Computed values

[PBEsol] Nb2Pt, (101) film, about 12 Å thick: lattice constant a = 5.179 Å, lattice constant b = 5.179 Å, mean distance to the nearest neighbour = 2.623 Å, height between the outermost atoms = 10.29 Å
[HSE06] La2Pd4ZnAl3 (C222), Ba substituting for La, 1 in 8 (remark: doubtful: it relaxed to a cell whose proportions differ from the given one's by over 8%): substitution energy = 1.2 eV
[r²SCAN] Al2CoFe, (110)-oriented film, roughly 8 angstroms thick: density of states within about 0.2 eV of the Fermi level = 0.661 states/eV per atom, spin polarisation near the Fermi level = -49.80 %, largest spin moment on one atom = 2.604 μB
[PBEsol] ZrV4Mo (F-43m), Nb substituting for V, 1 in 16: substitution energy = 0.3 eV
[r²SCAN] Cr2Sc2CSi2 (C2/m), neutral antisite Cr on the Sc sublattice (Cr_{Sc}), 28-site supercell, all Δμ = 0 relative to the elemental phases (remark: doubtful): defect formation energy = 2.8 eV
[PBEsol] Ti3WO8 (001) (Immm), 10.0 Å thin film: theoretical band gap = 0.0 eV
[r²SCAN] Au5Pd4, (001)-oriented film, t_film ≈ 12 Å, surface ∥ parent {100}_cubic, outermost Au → Cu: work function = 4.8 eV
[mBEEF] CuUPO (P4/nmm): net moment = 0.5 μB per atom
[r2SCAN+D3(BJ)] SnSSe (P3m1), P substituting for Se (site 4 of 4), 25% P (remark: doubtful: the cells may differ in a second way, such as a distortion that only some of them made, so their differences needn't come from the stated change): mean distance from the doped site to its 3 nearest neighbours = 2.551 Å, change in volume per atom = 0.091 %
[HSE12s] IrW3Ta4 (Pmmm), substitutional Hf on the Ta site (Hf_{Ta}) (next to 8 W), x_Hf = 4.17%: density of states within about 0.4 eV of the Fermi level = 0.431 states/eV per atom
[PBEsol] Zn4Sc3Si2 (P31m), substitutional In on the Si site (In_{Si}), 1/6 substitution: substitution energy = 1.1 eV
[PBEsol] Pb4Se3Te (001) (P2_1/m), 10.1 Å thin film: ionization potential = 4.7 eV
[PBEsol] NiBaGe (100) (Pnma), 5.9 Å thin film: theoretical band gap = 0.0 eV
[PBEsol+DMFT] Al4Cu7CoMn4 (P-43m): largest lasting moment of a d shell in the paramagnet = 3.245 μB, largest instantaneous moment of a d shell = 3.441 μB
[HSEsol] PtHfSr (P4/nmm): density of states within about 0.4 eV of the Fermi level = 0.714 states/eV per atom
[r2SCAN+SOC] SnCa3Se4 (110) (P4/mmm), 8.8 Å thin film: surface energy = 0.4 J/m²
[HSE06] SnPbS2 (C2/m): theoretical band gap = 0.3 eV [experiment: SnPbS2 (Pnma): optical gap = 1.05 eV]
[PBEsol] ScNbC2 (P63/mmc): volume = 11 Å³ per atom
[HISS] AlAuS2 (110) (P2/c), 9.4 Å thin film: ionization potential = 6.7 eV
[PET-OMat-S (machine-learned potential)] PtRu (10-11) (R-3m), 4.7 Å thin film: surface energy = 2.2 J/m²
[PBEsol] WTa4Se10, substitutional Sb on the Ta site (Sb_{Ta}) (site 4 of 4) in a sheet, 1/8 substitution: density of states within about 0.4 eV of the Fermi level = 0.460 states/eV per atom
[HSE06] CdHg2S3 (Cc), (010) surface, 6.2 Å film: mean distance to the nearest neighbour = 2.479 Å, distance between the film's outermost nuclei = 4.436 Å, shortest distance between two atoms = 2.447 Å
[r²SCAN] Au4RuSc5 (P4/mmm): density of states within about 0.2 eV of the Fermi level = 0.571 states/eV per atom
[r2SCAN+SOC] fluorite-type Sn2Pt (110), 4.6 Å thin film: density of states within about 0.2 eV of the Fermi level = 0.592 states/eV per atom
[PET-MAD-S 1.6 (machine-learned potential)] Rh3Mg2Ge2 (10-11) (R-3m), 3.6 Å thin film: surface energy = 1.5 J/m²
[PBEsol] AlAu4 (010) (Cmmm), 9.7 Å thin film: density of states within about 0.2 eV of the Fermi level = 0.337 states/eV per atom
[HSE06] Mo4W3Ta (Immm): density of states within about 0.2 eV of the Fermi level = 0.340 states/eV per atom
[PBEsol] Hg4Mg2S2TeSe3 (P1): shear modulus (Hill average) = 14.55 GPa, Young's modulus (Hill average) = 39.76 GPa, highest zone-centre vibration of the computed cell = 339.7 cm⁻¹, energy of mixing from MgHg2STe2 and MgHg2SSe2 in the Cm structure = -2.694 meV/atom, Poisson's ratio (Hill average) = 0.366, longitudinal speed of sound in a polycrystal = 3.278 km/s
[PBEsol] ScCaRaSbO6 (F-43m): mean electronic relative permittivity = 4.465, long-wavelength refractive index (mean over directions) = 2.113, birefringence (extraordinary less ordinary index) = 0.000
[r2SCAN+SOC] Mo2WNb (Fm-3m), neutral antisite Mo on the W sublattice (Mo_{W}), 32-atom supercell: density of states within about 0.4 eV of the Fermi level = 0.469 states/eV per atom
[MS-PBEl] Nb2S (P4/nmm): theoretical band gap = 0.0 eV
[HSE06] GaBNP, neutral antisite Ga on the B sublattice (Ga_{B}) in a sheet, 32-atom supercell: theoretical widest gap near the Fermi level = 2.124 eV, theoretical gap between filled and empty levels = 2.124 eV